| compound | case | theory | remark | formation energy relative to CH4(g), H2O(g) and H2(g) [eV] | shift in adsorption energy vs. the clean surface (positive if weaker) [eV] |
|---|---|---|---|---|---|
| adsorbed HCO on Ir(111) with preadsorbed CO at 3.9 per nm² | 1.03 nm² of surface per periodic cell | rev-vdW-DF2 | this method missed its lab check on clean surfaces | 1.33 | 0.19 |